## orthorhombic LaNi (space group Cmcm)
r²SCAN+rVV10 results
theoretical E_g: 0.00 eV
lab value: band gap 0 eV (a metal, no gap)

## orthorhombic BaSrMgGe₂ (space group Amm2)
r²SCAN results
ΔH_f: -0.66 eV/atom

## SiH₂Cl₂ (temp. 160°C)
B3LYP-D3(BJ) saddle energies with OrbMol vibrations in transition-state theory results
decimal logarithm of the selectivity in favour of oxide: -5.57

## tetragonal LiZn₂GaO₄ (space group I-42m)
r²SCAN results
net magnetization: 0.00 μ_B/atom

## Pd(100)|MgO|NiO|MgO at +1% strain
VASP (PBE+U) results
Φ: 3.35 eV
E_ord: 73.3 meV
work per unit area to separate the interface into two free surfaces: 0.705 J/m²

## Si: the Si(001) surface with 1 C, 2 Si and 2 H added, structure 690236
Our DFT code (PBEsol) results
energy referenced to the starting point: -0.82 eV

## BaNiF6 (space group R-3m)
r²SCAN+U results
net magnetization: 0.00 μ_B/atom

## ZnTe–CdTe mixed crystal with 10% CdTe and As impurities at a density of 10^17.85 cm⁻³ (growth conditions: 1000 °C, anion share 0.7)
VASP (PBEsol with hybrid band edges) results
log10 p (cm^-3): 17.81
acceptor transition level relative to the VBM: 0.0519 eV
log₁₀ of the charge carried by compensating defects in e per cm³: 14.86
chemical-potential supersaturation: -0.472 eV